At the hybrid DFT (HSE06) level, Ag2 Ge4 Hf1 Nb1 [Imma, no. 74] (remark: doubtful: it includes the strain energy of another functional's geometry) shows a ΔE<sub>mix</sub> vs. P4/nmm HfAgGe<sub>2</sub> and P4/nmm NbAgGe<sub>2</sub> of -4.911 meV per atom.